Computed values

* Cs2TiF4Cl2 in C2/m, monoclinic, at 2 GPa: PET-OMat-S (machine-learned potential) (remark: without LO-TO splitting) highest zone-center phonon frequency 567 cm-1